DFT results

| compound | case | method | remark | result |
|---|---|---|---|---|
| amorphous SiH (atomic ratio Si:H = 95:5, mass density 2.312 g cm⁻³) | - | r²SCAN+rVV10 | a learned potential made the glass | hydrostatic pressure 1.5 GPa |
| amorphous W0.71Mg0.29 | - | DFT-r2SCAN | a learned potential made the glass; the alloy has partly unmixed; some cells are partly ordered; this method failed its lab check | total thermal conductivity at 600 K 9.41 W/m·K |
| amorphous Te0.65Ge0.2S0.15 | - | r²SCAN+rVV10 | a learned potential made the glass | mass density 4.988 g/cm^3; Young's modulus of elasticity 18.823 GPa; CN_avg 2.483; bond length (mean) 2.604 Å; formation energy 0.004 eV per atom |
| amorphous Se0.61Ge0.27As0.12 | - | r²SCAN with HSE06's shift | a learned potential made the glass | refractive index at 1550 nm 2.680 |
| amorphous Te0.29As0.27S0.27Se0.17 | - | r²SCAN+rVV10 | a learned potential made the glass | harmonic heat capacity at 500 K 0.307 J g⁻¹ K⁻¹; harmonic heat capacity at 600 K 0.309 J g⁻¹ K⁻¹ |
| amorphous Hf0.54La0.46O1.77 | - | r²SCAN+rVV10 | a learned potential made the glass | mass density 7.80 g/cm^3 |
| amorphous Hf0.75Nb0.25O2.12 | - | r²SCAN+rVV10 | a learned potential made the glass; this method failed its lab check; its conductivities tend to be low | thermal conductivity at 100 K from Allen-Feldman theory 0.403 W/m·K; thermal conductivity at 150 K from Allen-Feldman theory 0.560 W/m·K; thermal conductivity at 200 K from Allen-Feldman theory 0.681 W/m·K; thermal conductivity at 250 K from Allen-Feldman theory 0.772 W/m·K; thermal conductivity at 400 K from Allen-Feldman theory 0.922 W/m·K; thermal conductivity at 500 K from Allen-Feldman theory 0.970 W/m·K |
| amorphous Ta0.63Zr0.37 | - | DFT-r2SCAN | a learned potential made the glass; some cells are partly ordered | Kubo-Greenwood resistivity at 300 K 139 uOhm cm |
| amorphous O-In-Ga-Zn (14.3 at.% In, 14.3 at.% Ga and 14.3 at.% Zn, balance O) | Ga-site Ge (Ge_{Ga}), site average, Fermi energy at the valence band maximum, relative to elemental Ge and α-Ga | DFT-r2SCAN | the same calculation in HSE06 failed its lab check; a learned potential made the glass | formation energy E^f[X^q] at q = +1 -0.93 eV |
| amorphous Si63Mg21B16 oxynitride with 21% N | - | r²SCAN+rVV10 | a learned potential made the glass | bond length (mean) 1.726 Å; formation energy -2.451 eV per atom |
| amorphous BCH (atomic ratio B:C:H = 10:58:32, mass density 2.536 g cm⁻³) | - | r²SCAN+rVV10 | a learned potential made the glass; the glass is under strong stress | hydrostatic pressure 23.1 GPa |
| amorphous SnInZnOx (Sn:In:Zn = 57:35:8) | - | r²SCAN+rVV10 | a learned potential made the glass | harmonic heat capacity at 100 K 0.163 J g⁻¹ K⁻¹; harmonic heat capacity at 150 K 0.239 J g⁻¹ K⁻¹; harmonic heat capacity at 200 K 0.298 J g⁻¹ K⁻¹; harmonic heat capacity at 250 K 0.342 J g⁻¹ K⁻¹; harmonic heat capacity at 300 K 0.373 J g⁻¹ K⁻¹; harmonic heat capacity at 400 K 0.414 J g⁻¹ K⁻¹ |
| amorphous Si68C22O10 at 2.239 g/cm³ | - | r²SCAN+rVV10 | a learned potential made the glass; this method failed its lab check; its conductivities tend to be low | thermal conductivity at 100 K from Allen-Feldman theory 0.365 W/m·K; thermal conductivity at 150 K from Allen-Feldman theory 0.508 W/m·K; thermal conductivity at 200 K from Allen-Feldman theory 0.594 W/m·K; thermal conductivity at 250 K from Allen-Feldman theory 0.646 W/m·K; thermal conductivity at 400 K from Allen-Feldman theory 0.720 W/m·K; thermal conductivity at 500 K from Allen-Feldman theory 0.740 W/m·K |
| amorphous silicon zirconium oxynitride (Si0.92Zr0.08O1.53N0.313) | - | r²SCAN+rVV10 | a learned potential made the glass | harmonic heat capacity at 500 K 0.899 J g⁻¹ K⁻¹; harmonic heat capacity at 600 K 0.959 J g⁻¹ K⁻¹ |
| amorphous SiBNH (atomic ratio Si:B:N:H = 26:31:13:30, mass density 1.733 g cm⁻³) | - | r²SCAN+rVV10 | a learned potential made the glass | Young's modulus of elasticity 65.232 GPa; CN_avg 4.265; bond length (mean) 1.895 Å; formation energy -0.157 eV per atom; p -0.746 GPa |
| amorphous silicon barium lanthanum oxynitride (Si0.61Ba0.26La0.13O1.368N0.204) | - | r²SCAN+rVV10 | a learned potential made the glass; this method failed its lab check; its conductivities tend to be low | thermal conductivity at 600 K from Allen-Feldman theory 0.660 W/m·K |
| amorphous Si74Te26 oxide | - | r²SCAN+rVV10 | a learned potential made the glass | mass density 3.269 g/cm^3; Young's modulus of elasticity 59.943 GPa; mean cation coordination number 4.020; bond length (mean) 1.707 Å; formation energy -2.469 eV per atom |
| amorphous Se0.48Ge0.27S0.25 | - | r²SCAN with HSE06's shift | a learned potential made the glass; this method failed a lab check: Tauc gap, between like materials | calculated band gap energy by the Tauc method 1.916 eV |
| amorphous In71Ga23Sn6 oxide | - | r²SCAN with HSE06's shift | a learned potential made the glass | refractive index at 633 nm 2.091 |
| amorphous Ge0.79Bi0.21Ox | - | r²SCAN+rVV10 | a learned potential made the glass; this method failed its lab check; its conductivities tend to be low | thermal conductivity at 100 K from Allen-Feldman theory 0.309 W/m·K; thermal conductivity at 150 K from Allen-Feldman theory 0.386 W/m·K; thermal conductivity at 200 K from Allen-Feldman theory 0.434 W/m·K; thermal conductivity at 250 K from Allen-Feldman theory 0.468 W/m·K; thermal conductivity at 400 K from Allen-Feldman theory 0.526 W/m·K; thermal conductivity at 500 K from Allen-Feldman theory 0.545 W/m·K |
| amorphous Te0.5As0.38In0.12 | - | r²SCAN+rVV10 | a learned potential made the glass | high-frequency relative permittivity (ε_∞) 15.3; ε_s 25.1 |
| amorphous Te0.68Sb0.32 | - | r²SCAN+rVV10 | a learned potential made the glass; this method failed its lab check; its conductivities tend to be low | thermal conductivity at 600 K from Allen-Feldman theory 0.174 W/m·K |
| amorphous Ge23Sb17Te60 | - | r²SCAN+D3 | a learned potential made the glass | formation energy 0.017 eV per atom |
| amorphous Hf31La24Sr24Al21 oxide | - | r²SCAN with HSE06's shift | a learned potential made the glass | calculated band gap energy by the Tauc method 5.425 eV; refractive index at 633 nm 1.914 |